Calculated properties

formula & space group & system & theory & result \\
\hline
NbCoSi(100) surface & Pnma, no. 62 & top layer Nb, then Nb and, on the other side, top layer Co, then Si & r²SCAN & averaged surface energy E$_{surf}$ 3.15 J m-2; tensile surface stress averaged over both faces and all in-plane directions 2.8 N/m \\
Yb-123 (Ba$_2$YbCu$_3$O$_7$) & - & (010) face, top layer Ba$_2$YbO$_3$, then Cu$_3$O$_4$ and, on the other side, top layer Cu$_3$O$_4$, then Ba$_2$YbO$_3$ & r²SCAN & averaged surface energy E$_{surf}$ 1.16 J m-2; tensile surface stress averaged over both faces and all in-plane directions 2.5 N/m \\
Ag$_7$PS$_6$(111) surface & P2$_1$3, no. 198 & top layer S (out of Ag$_3$S), then 3 Ag and Ag and, on the other side, top layer 3 S, then 6 Ag, 3 Ag, 3 Ag (out of Ag$_3$S) and 4 S & r²SCAN & averaged surface energy E$_{surf}$ 0.32 J m-2; tensile surface stress averaged over both faces and all in-plane directions 0.0 N/m \\
Sr$_3$NF$_3$(210) surface & Pm$\bar{3}$m, no. 221 & top layer SrF$_2$, then Sr$_2$NF and, on the other side, top layer Sr$_2$NF, then SrF$_2$ & r²SCAN & averaged surface energy E$_{surf}$ 0.70 J m-2; E − E$_{VBM}$ of occupied surface states 0.15 eV; unoccupied surface-state depth (E$_c$ − E$_{ss}$) 0.56 eV; tensile surface stress averaged over both faces and all in-plane directions 0.5 N/m \\
cubic spinel germanium nitride(111) surface & - & top layer half a plane of Ge, then 4 N & r²SCAN & averaged surface energy E$_{surf}$ 2.41 J m-2; E − E$_{VBM}$ of occupied surface states 0.73 eV; unoccupied surface-state depth (E$_c$ − E$_{ss}$) 1.53 eV; tensile surface stress averaged over both faces and all in-plane directions -0.9 N/m \\
YMgTl(0001) surface & P$\bar{6}$2m, no. 189 & top layer Y$_3$Tl, then Mg$_3$Tl$_2$ and, on the other side, top layer Mg$_3$Tl$_2$, then Y$_3$Tl & r²SCAN & averaged surface energy E$_{surf}$ 1.28 J m-2; tensile surface stress averaged over both faces and all in-plane directions 0.4 N/m \\
BaIrZnGa$_2$(001) surface & P4/mmm, no. 123 & top layer BaZn, then IrGa$_2$ and, on the other side, top layer IrGa$_2$, then BaZn & r²SCAN & averaged surface energy E$_{surf}$ 0.87 J m-2; tensile surface stress averaged over both faces and all in-plane directions 2.0 N/m \\
Ba$_5$V$_5$O$_{14}$(01$\bar{1}$1) surface & P$\bar{3}$m1, no. 164 & top layer Ba, then O and, on the other side, top layer Ba, then Ba and O & r²SCAN & averaged surface energy E$_{surf}$ 0.90 J m-2; tensile surface stress averaged over both faces and all in-plane directions 0.7 N/m \\
MgBeSi$_2$P$_4$(101) surface & I$\bar{4}$, no. 82 & top layer P, then Be and, on the other side, top layer Mg, then P and Si & r²SCAN & averaged surface energy E$_{surf}$ 1.16 J m-2; tensile surface stress averaged over both faces and all in-plane directions 1.4 N/m \\
NiPtF$_2$(01$\bar{1}$11) surface & R$\bar{3}$m, no. 166 & top layer F, then Ni and, on the other side, top layer Pt, then F & r²SCAN+rVV10 & averaged surface energy E$_{surf}$ 0.30 J m-2; tensile surface stress averaged over both faces and all in-plane directions -1.0 N/m \\
Ba2Ti6O13 & C2/m & (001) surface, ending in Ba (out of BaTi) over O and, on the other side, ending in O over Ti (out of BaTi) and O & r²SCAN+U & averaged surface energy E$_{surf}$ 1.13 J m-2; unoccupied surface-state depth (E$_c$ − E$_{ss}$) 0.29 eV; tensile surface stress averaged over both faces and all in-plane directions 1.1 N/m \\
BaSr$_2$Y$_6$O$_{12}$(10$\bar{1}$0) surface & P$\bar{6}$, no. 174 & top layer O, then O and Sr and, on the other side, top layer 2 O, then BaY$_2$ & r²SCAN & averaged surface energy E$_{surf}$ 1.01 J m-2; E − E$_{VBM}$ of occupied surface states 0.36 eV; tensile surface stress averaged over both faces and all in-plane directions 0.3 N/m \\